Simulation summary

At the rev-vdW-DF2 level, the reaction cyclo[CH(O)CHCHCHCHCH]* + O* → cyclo[CCHCHCH(O)CHCH]* + OH* on Ir(100) (remark: the barrier may be too low, as DFT didn't follow the whole path) shows a stretched C-H bond length in the TS geometry (bond breaking) of 1.63 Å, a d(H–O) at the transition state for the incipient bond of 1.13 Å, a magnitude of the TS imaginary frequency with the slab atoms held fixed of 632 cm^-1, a transition-state net Bader charge of the adsorbate of -1.31 e and a zero-point energy contribution to the forward activation barrier of -0.17 eV.